Simulation summary

PBE predicts that Ge3 W5 (space group I4/mcm) has a magnetic moment of 0.00 μB per atom. PBE gives Li4BrCl3 (space group R-3) a magnetic moment of 0.00 μB per atom.